DFT results

Calculations on Cu2SiTe3 (Imm2, no. 44) with r²SCAN+rVV10 yield an elastic stiffness constant C44 of 39.0 GPa, an elastic stiffness constant C55 of 37.5 GPa and an elastic stiffness constant C66 of 18.9 GPa.
Calculations on Ni3Pt4Al (I4/mmm, no. 139) with r²SCAN yield an elastic stiffness constant C11 of 322 GPa, an elastic stiffness constant C12 of 173 GPa, an elastic stiffness constant C13 of 184 GPa, an elastic stiffness constant C33 of 277 GPa, an elastic stiffness constant C44 of 119 GPa and an elastic stiffness constant C66 of 123 GPa.
With r²SCAN+rVV10, we obtain for WOBr4 (I4) an elastic stiffness constant C11 of 21.9 GPa, an elastic stiffness constant C12 of 12.0 GPa, an elastic stiffness constant C13 of 8.8 GPa, an elastic stiffness constant C33 of 77.6 GPa, an elastic stiffness constant C44 of 9.7 GPa and an elastic stiffness constant C66 of 16.4 GPa.
With r²SCAN, we obtain for Sm5Tl3 (I4/mcm, no. 140) an elastic stiffness constant C11 of 109 GPa, an elastic stiffness constant C12 of 33.5 GPa, an elastic stiffness constant C13 of 33.6 GPa, an elastic stiffness constant C33 of 65.4 GPa, an elastic stiffness constant C44 of 0.3 GPa and an elastic stiffness constant C66 of 34.4 GPa.
Calculations on CdSbS2Br (C2/m, no. 12) with r²SCAN yield an elastic stiffness constant C46 of 4.4 GPa.
With r²SCAN+rVV10, we obtain for In2SnSe3 (P21/m, no. 11) an elastic stiffness constant C44 of 18.6 GPa, an elastic stiffness constant C55 of 10.8 GPa, an elastic stiffness constant C66 of 17.1 GPa, an elastic stiffness constant C15 of -4.2 GPa, an elastic stiffness constant C25 of 3.2 GPa and an elastic stiffness constant C35 of 12.1 GPa.
Calculations on YTiNbO6 (P21/c) with r²SCAN yield an elastic stiffness constant C46 of -0.9 GPa.
With r²SCAN, we obtain for RbSrPO4 (Pnma, no. 62) an elastic stiffness constant C44 of 15.6 GPa, an elastic stiffness constant C55 of 24.0 GPa and an elastic stiffness constant C66 of 31.2 GPa.
Calculations on Pd2B (Pnnm, no. 58) with r²SCAN yield an elastic stiffness constant C44 of 55.3 GPa, an elastic stiffness constant C55 of 41.5 GPa and an elastic stiffness constant C66 of 97.6 GPa.
Calculations on Mg3MnSe4 (Pmn21, no. 31) with r²SCAN+rVV10 yield an elastic stiffness constant C11 of 74.8 GPa, an elastic stiffness constant C12 of 44.0 GPa, an elastic stiffness constant C13 of 38.2 GPa, an elastic stiffness constant C22 of 74.7 GPa, an elastic stiffness constant C23 of 38.2 GPa and an elastic stiffness constant C33 of 77.5 GPa.
With r²SCAN+U, we obtain for MnFe2Sb2(PO4)6 (R-3) an elastic stiffness constant C11 of 130 GPa, an elastic stiffness constant C12 of 6.9 GPa, an elastic stiffness constant C13 of 65.9 GPa, an elastic stiffness constant C33 of 157 GPa, an elastic stiffness constant C44 of 51.3 GPa and an elastic stiffness constant C14 of -8.6 GPa.
With r²SCAN, we obtain for Pd2InSi (Pmmn, no. 59) an elastic stiffness constant C11 of 135 GPa, an elastic stiffness constant C12 of 116 GPa, an elastic stiffness constant C13 of 99.2 GPa, an elastic stiffness constant C22 of 160 GPa, an elastic stiffness constant C23 of 98.4 GPa and an elastic stiffness constant C33 of 152 GPa.
With r²SCAN+rVV10, we obtain for (NH4)2SrFe(CN)6 (P21/c, no. 14) an elastic stiffness constant C46 of -0.2 GPa.
With r²SCAN+U, we obtain for CuFeCr2O7 (P1) an elastic stiffness constant C44 of 48.6 GPa, an elastic stiffness constant C55 of 50.3 GPa, an elastic stiffness constant C66 of 51.4 GPa, an elastic stiffness constant C14 of 7.6 GPa, an elastic stiffness constant C15 of -12.3 GPa and an elastic stiffness constant C16 of 10.0 GPa.
Calculations on NaVO2(IO3)2·H2O (P21, no. 4) with r²SCAN+rVV10 yield an elastic stiffness constant C11 of 68.0 GPa, an elastic stiffness constant C12 of 23.1 GPa, an elastic stiffness constant C13 of 16.1 GPa, an elastic stiffness constant C22 of 39.6 GPa, an elastic stiffness constant C23 of 30.4 GPa and an elastic stiffness constant C33 of 60.2 GPa.
Calculations on Sc5Co (C2/m, no. 12) with r²SCAN yield an elastic stiffness constant C46 of -7.7 GPa.
Calculations on Co2Ni6Rh (C2/m, no. 12) with r²SCAN yield an elastic stiffness constant C44 of 161 GPa, an elastic stiffness constant C55 of 87.9 GPa, an elastic stiffness constant C66 of 147 GPa, an elastic stiffness constant C15 of 27.5 GPa, an elastic stiffness constant C25 of 21.4 GPa and an elastic stiffness constant C35 of -36.4 GPa.
Calculations on stenonite (Sr2Al(CO3)F5) with r²SCAN yield an elastic stiffness constant C44 of 17.8 GPa, an elastic stiffness constant C55 of 34.6 GPa, an elastic stiffness constant C66 of 43.0 GPa, an elastic stiffness constant C15 of -2.8 GPa, an elastic stiffness constant C25 of 6.2 GPa and an elastic stiffness constant C35 of 9.8 GPa.
With r²SCAN, we obtain for normal spinel Mg2SnO4 (Fd-3m, no. 227) an elastic stiffness constant C11 of 214 GPa, an elastic stiffness constant C12 of 130 GPa and an elastic stiffness constant C44 of 106 GPa.
With r²SCAN, we obtain for PdPtGe (P-62m, no. 189) an elastic stiffness constant C11 of 249 GPa, an elastic stiffness constant C12 of 180 GPa, an elastic stiffness constant C13 of 164 GPa, an elastic stiffness constant C33 of 201 GPa and an elastic stiffness constant C44 of 73.3 GPa.
With r²SCAN, we obtain for Sr3Co3N5 (P-1) an elastic stiffness constant C24 of -6.5 GPa, an elastic stiffness constant C25 of -3.4 GPa, an elastic stiffness constant C26 of 12.9 GPa, an elastic stiffness constant C34 of 2.7 GPa, an elastic stiffness constant C35 of -16.9 GPa and an elastic stiffness constant C36 of 3.8 GPa.
With r²SCAN+rVV10, we obtain for Nb2PtSe4S2 (C2/m) an elastic stiffness constant C11 of 43.9 GPa, an elastic stiffness constant C12 of 11.4 GPa, an elastic stiffness constant C13 of 22.0 GPa, an elastic stiffness constant C22 of 155 GPa, an elastic stiffness constant C23 of 29.4 GPa and an elastic stiffness constant C33 of 160 GPa.
With r²SCAN+rVV10, we obtain for C6H11NO2 (P-1, no. 2) an elastic stiffness constant C11 of 40.2 GPa, an elastic stiffness constant C12 of 14.9 GPa, an elastic stiffness constant C13 of 9.9 GPa, an elastic stiffness constant C22 of 33.5 GPa, an elastic stiffness constant C23 of 10.2 GPa and an elastic stiffness constant C33 of 37.6 GPa.
With r²SCAN+U, we obtain for Fe14O15 (P-1, no. 2) an elastic stiffness constant C45 of -0.6 GPa, an elastic stiffness constant C46 of -1.8 GPa and an elastic stiffness constant C56 of -0.9 GPa.